We ran HSE06 on r²SCAN geometries on the 24 Zn atoms in In-Ga-Zn oxide (amorphous, 5:1:3 metal atomic ratio) (melt-quench model no. 1, without defects) (remark: such values missed their lab check; a learned potential made the glass) and found that its mean size of the quadrupole coupling C_Q of ⁶⁷Zn (over all) is 21.8 MHz, its mean size of the quadrupole coupling C_Q of ⁶⁷Zn (over the 17 bonded to 4 O) is 21.5 MHz and its mean size of the quadrupole coupling C_Q of ⁶⁷Zn (over the 5 bonded to 5 O) is 19.3 MHz. When the 24 Zn atoms in low-density non-crystalline InGaZnO4 (mass density 5.53 g/cm³) (melt-quench model no. 1, without defects) is calculated with r²SCAN with semicore states (remark: such values missed their lab check; a learned potential made the glass), the mean size of the quadrupole coupling C_Q of ⁶⁷Zn (over all) is 22.1 MHz, the mean size of the quadrupole coupling C_Q of ⁶⁷Zn (over the 20 bonded to 4 O) is 22.6 MHz and the mean size of the quadrupole coupling C_Q of ⁶⁷Zn (over the 4 bonded to 5 O) is 20.0 MHz.